Calculated properties

| compound | symmetry | system | theory | electron affinity [eV] | experimental value |
|---|---|---|---|---|---|
| alpha-SnO | P4/nmm | sheet, 2 layers | PBE+D3(BJ) | 3.48 | SnO (P4/nmm): electron affinity = 3.8 eV (printed film about 4 nm thick, UPS) |